- gold aluminum sulfide AuAlS₂ (space group C2/c, #15), (001) surface, t_film = 5.8 Å: HSE12s electron affinity 3.54 eV